First-principles data

Nb3Au [Pm-3n] / DFT (r2SCAN) / average net Bader charge per Nb atom 0.59 e / average net Bader charge per Au atom -1.77 e
Ag2AsCl5 [P1] / hybrid DFT (HSE06) / theoretical smallest valence-to-conduction band separation at the same k-point 3.08 eV / theoretical E_gap with SO coupling 2.96 eV
RbLaMnS3 [Cmcm] / r2SCAN+rVV10 / electron effective mass along the c axis 1.2 mₑ / m_e*[100] 3.3 mₑ / electron effective mass m_e* along the b direction 22 mₑ
VRh4Ga3 [P4/mmm] / DFT (r2SCAN) / Ga 4p electron count per atom (filled states) 2.1 / gallium 4p band centre (filled states only, Fermi level at zero) -4.54 eV